DFT results

* tetragonal Pb$_2$TiSnO$_6$ (P4/mmm), at 3 GPa: DFT (PBE) relative volume variation -1.807 %
* rhombohedral CdHgSSe (R3m), at 4 GPa: DFT (PBEsol) relative volume variation -5.989 %